At the v2-sregTM level, a neutral Pt interstitial in PtPd3Se8 (C2/m) (36-atom cell) shows a density of states within about 0.4 eV of the Fermi level of 0.365 states/eV per atom.
At the DFT (LDA) level, L10 NiCu (P4/mmm) shows a density of states within about 0.4 eV of the Fermi level of 1.572 states/eV per atom.
At the optB88-vdW level, ordered Mg₄.₅Cd₀.₅Au₃ (P-31m) (far configuration) shows a density of states within about 0.4 eV of the Fermi level of 0.301 states/eV per atom.
According to DFT-PBEsol, Ga_Co⁰ in Fe₃Co₄Ga (P4/mmm) (32 atoms per supercell) has a density of states within about 0.4 eV of the Fermi level of 0.754 states/eV per atom, a spin polarisation near the Fermi level of -49.12 %, a net spin moment of the cell of 54.52 μB and a largest spin moment on one atom of 2.766 μB.
According to DFT-HSE06, a neutral Sr vacancy in Sr2IrN2 (I4/mmm) (25-atom cell) has a density of states within about 0.4 eV of the Fermi level of 0.429 states/eV per atom.
According to r2SCAN+rVV10, Ni₂Pt₂Al₃Si₅ (Fmm2) (remark: doubtful) has a density of states within about 0.4 eV of the Fermi level of 0.237 states/eV per atom.
According to DFT-PBEsol, Mn_Cu (site 1 of 2) in β-copper(II) orthovanadate (substitution level 1/6) (remark: not the ground state) has a density of states within about 0.4 eV of the Fermi level of 0.259 states/eV per atom, a spin polarisation near the Fermi level of -53.62 %, a net spin moment of the cell of 7.999 μB and a largest spin moment on one atom of 3.223 μB.
At the DFT-r2SCAN level, Sn_In in Ti₆In₂N (P4/mmm) (substitution level 1/8) shows a density of states within about 0.4 eV of the Fermi level of 1.091 states/eV per atom.